Formula	Symmetry	System	Functional	Remark	Result
monoclinic ordered SnGe0.5Si1.5N4	C2/m, monoclinic	Al at the Si position (6-fold site), 1 in 6	PBEsol+D3	doubtful: it includes the strain energy of another functional's geometry	ΔE_sub 0.23 eV
(010) orthorhombic Ag2Au2AsF surface	Fdd2, orthorhombic	10.7 Å film	GAM	-	theoretical bandgap 0.00 eV
monoclinic HfS2Cl2	C2/m, monoclinic	-	rev-vdW-DF2	-	cell volume per atom 23.0 Å³/atom
cubic ordered Ba0.75Ca0.25	Fm-3m, cubic	neutral Ba vacancy (next to 4 Ba and 4 Ca), 32-atom cell, Ba-rich	GGA-PBEsol	-	E_f 0.85 eV
(010) monoclinic V4Cr3 surface	Cm, monoclinic	4.3 Å film	GGA-PBEsol	-	work function Φ 3.93 eV
ZrTiPd	I4mm	(110) surface, 11.2 Å film	optPBE-vdW	-	work function Φ 4.02 eV
hexagonal ScGaAl	P-6m2, hexagonal	Hf at the Sc position, 1 in 12	r²SCAN	-	lattice parameter a 4.350 Å; unit-cell parameter c 3.231 Å; avg. dopant–NN distance (14 neighbors) 3.025 Å; ΔV/V (per-atom volumes) -0.381 %
orthorhombic MgY2	Cmcm, orthorhombic	-	PET-OMAD-S (machine-learned potential)	-	cell volume per atom 28.1 Å³/atom
rock-salt ScN	Fm-3m, cubic	Nb at the Sc position, 1 in 16	r2SCAN-L	-	ΔE_sub 1.22 eV
tetragonal TaNbSn	I4mm, tetragonal	neutral antisite Nb on the Ta sublattice, 27-atom cell, from the pure elements	SevenNet-l3i5 (machine-learned potential)	-	E_f -0.25 eV
orthorhombic MgCuHfO4	Imma, orthorhombic	-	GGA-PBEsol	-	DOS within ~0.4 eV of E_F 0.545 states/eV per atom; spin polarization near the Fermi level -70.66 %; highest spin magnetic moment among all atomic sites 0.609 Bohr magnetons
rhombohedral MgScAu4Al2	R-3m, rhombohedral	neutral antisite Au on the Sc sublattice, 32-atom cell	HSE	-	DOS within ~0.4 eV of E_F 0.268 states/eV per atom
tetragonal K2NaMnCl6	I4/m, tetragonal	neutral Cl self-interstitial, 30-atom cell	PBEsol+DMFT	-	largest local d moment surviving at long times in the paramagnet 4.057 Bohr magnetons; largest instantaneous d-shell magnetic moment 4.146 Bohr magnetons
BaY3Ru	-	(001) slab, about 13 Å thick (on the ordered crystal's own axes), with La for the outermost Ba	GGA-PBEsol	-	magnetic moment per atom 0.19 μ_B/atom
D022 TaPd3	I4/mmm, tetragonal	Ir at the Ta position, 1 in 9	GGA-PBEsol	-	ΔE_sub 2.30 eV
hexagonal TiNbGaC	P63mc, hexagonal	neutral Ga vacancy, 32-atom cell	HSE	-	DOS within ~0.4 eV of E_F 0.293 states/eV per atom
orthorhombic Ba5Pd2Au	Fmmm, orthorhombic	-	r²SCAN	-	DOS within ~0.4 eV of E_F 0.721 states/eV per atom
monoclinic Y4AuGaO	P21/m, monoclinic	neutral Y vacancy (next to 1 Au and 1 O), 28-atom cell, from the pure elements	GGA-PBEsol	-	E_f 3.06 eV
hexagonal LaPd3Ni2	P6/mmm, hexagonal	-	GGA-PBEsol	-	DOS within ~0.4 eV of E_F 1.046 states/eV per atom
tetragonal Ba2Au5As3	P-4m2, tetragonal	-	r²SCAN	-	lattice parameter a 5.005 Å; unit-cell parameter c 9.626 Å
orthorhombic BiPO4	Cmcm, orthorhombic	-	HSE	-	lattice parameter a 6.999 Å; cell length b 6.448 Å; unit-cell parameter c 7.246 Å
(110) tetragonal Ti4RhAg surface	P4/mmm, tetragonal	4.2 Å film	HSE	-	theoretical bandgap 0.00 eV
TiAg2Al	-	(110) slab, about 8 Å thick, with Ta for the outermost Ti	GGA-PBEsol	-	work function Φ 4.55 eV
(001) monoclinic Pd3AgZn surface	C2/m, monoclinic	14.1 Å film	PET-MAD-S 1.6 (machine-learned potential)	-	surface energy σ 1.46 J m⁻²